r²SCAN gives polar orthorhombic (Pca21) ZrO2 with Y on 6.25% of the cation sites, Si on 3.12% of the cation sites and compensating vacancies on 1.56% of the O sites (stress-free, one quasi-random Zr29Y2SiO63 cell) (remark: not checked against measurements) a mean optical permittivity of 4.88.
r2SCAN+rVV10 gives tetragonal (P42/nmc) ZrO2 with Ga on 3.12% of the cation sites and Ta on 3.12% of the cation sites (stress-free, one quasi-random Zr30GaTaO64 cell) (remark: not checked against measurements) a mean optical permittivity of 5.09.
GGA-PBEsol predicts that P42/nmc tetragonal ZrO2 containing 6.25% germanium on the metal sites (film constrained in plane to the (001) net of the polar phase, biaxially strained by +2%, own lowest-energy orientation, alloy modeled by one Zr30Ge2O64 SQS) (remark: not checked against measurements; the tetragonal cell is distorted, and is tetragonal only on average) has a mean optical permittivity of 5.29.
r2SCAN+rVV10 predicts that tetragonal (P42/nmc) ZrO2 with Gd on 6.25% of the cation sites, Ga on 6.25% of the cation sites and compensating vacancies on 3.12% of the O sites (stress-free, one quasi-random Zr28Gd2Ga2O62 cell) (remark: not checked against measurements) has a mean optical permittivity of 4.97.